First-principles data

With PET-OMat-S+D3(BJ) (machine-learned potential), we obtain for a neutral Ga vacancy (V_Ga) (site 3 of 8) in Ga8TeSe5S2 in P1 (32-atom supercell, elemental reference states) a formation energy of 2.08 eV.
With r2SCAN, we obtain for the (010) surface plane of CuGeNO in Pmc21 (13.5 Å thin film) a mean distance to the nearest neighbour of 1.826 Å, a distance between the film's outermost nuclei of 10.58 Å and a shortest distance between two atoms of 1.766 Å.